Compound; Symmetry; Case; Theory; Remark; Result
Ni₅AuSn₂; Ama2; -; DFT (r2SCAN); -; electronic density of states near the Fermi level (within about 0.4 eV) 0.652 states/eV per atom
Hf3Zr3C2N4; P3m1; neutral C vacancy (next to 6 Zr), 36-atom cell; r2SCAN+SOC; -; electronic density of states near the Fermi level (within about 0.4 eV) 0.262 states/eV per atom
TiHfCN; Pmm2; -; hybrid DFT (HSE06); -; electronic density of states near the Fermi level (within about 0.4 eV) 0.211 states/eV per atom
La2AuZn4Al3; P-4m2; Sn substituting for Al (5-fold site), 1 in 12; hybrid DFT (HSE06); -; electronic density of states near the Fermi level (within about 0.4 eV) 0.371 states/eV per atom
Sc₂Pt₃IrGe₄; C222; point defect Al_Ge (site 1 of 3), sublattice concentration 1/12; TM; -; electronic density of states near the Fermi level (within about 0.4 eV) 0.458 states/eV per atom
Rh₂AsBi; P2₁/c; point defect As_Bi⁰, 32-atom host supercell; rev-vdW-DF2; -; electronic density of states near the Fermi level (within about 0.4 eV) 0.560 states/eV per atom
ZrNi₂Ge₃; I4/mmm; -; DFT-PBEsol; -; "electronic density of states near the Fermi level (within about 0.4 eV) 0.411 states/eV per atom; Voigt–Reuss–Hill shear modulus 76.72 GPa; Hill Young's modulus EH 196.0 GPa; elastic modulus C11 236.7 GPa; elastic modulus C12 75.05 GPa; elastic modulus C13 107.2 GPa"
Nb₈As₃P₅; Cmm2; point defect P_As⁰ (site 1 of 2), 32-atom host supercell; r2SCAN+D3(BJ); -; electronic density of states near the Fermi level (within about 0.4 eV) 0.242 states/eV per atom
Ba₃Ga₂Si₄; C2/m; -; hybrid DFT (HSE06); -; electronic density of states near the Fermi level (within about 0.4 eV) 0.358 states/eV per atom
U₂N₂Te; P-3m1; point defect Vac_N⁰, 30-atom host supercell; DFT-PBEsol; -; "electronic density of states near the Fermi level (within about 0.4 eV) 1.962 states/eV per atom; spin polarization near the Fermi level 68.73 %; total magnetization of the cell 24.33 Bohr magnetons; largest local magnetic moment (spin contribution) 1.642 Bohr magnetons"
Pd₃SbO₈; R-3m; point defect Hᵢ⁰, 24-atom host supercell; DFT (LDA); -; electronic density of states near the Fermi level (within about 0.4 eV) 0.343 states/eV per atom
SrMg₂PtIn; I4mm; -; TM; -; electronic density of states near the Fermi level (within about 0.4 eV) 0.533 states/eV per atom
Ti4C2AsSe; P-6m2; neutral Ti vacancy (site 2 of 2), 32-atom cell; v2-sregTM; -; electronic density of states near the Fermi level (within about 0.4 eV) 0.486 states/eV per atom
V5MnSi2; P-4m2; As substituting for Si, 1 in 8; DFT-PBEsol; doubtful: the average over energy may be far from the value at the Fermi level itself, and can even change the other way; electronic density of states near the Fermi level (within about 0.4 eV) 0.748 states/eV per atom
Ta6W5Ru; Immm; neutral W vacancy (site 1 of 3), 24-atom cell; SOGGA; -; electronic density of states near the Fermi level (within about 0.4 eV) 0.682 states/eV per atom
LaAu₁₀Ag₂; P-1; point defect Laᵢ⁰, 26-atom host supercell; vdW-DF2; -; electronic density of states near the Fermi level (within about 0.4 eV) 0.358 states/eV per atom